r2SCAN+rVV10 gives Mn_6 cluster on monolayer MoTe2 (remark: this method missed its lab check; reactions weren't searched for, so a lower one may exist) an energy of the configuration with broken surface bonds relative to the lowest-energy intact one of -6.13 eV.

r2SCAN+rVV10 gives Ti_3 cluster on α-cristobalite SiO2(101) with 4.9 single silanols per nm² (remark: this method missed its lab check; reactions weren't searched for, so a lower one may exist) an energy of the configuration with broken surface bonds relative to the lowest-energy intact one of -6.26 eV.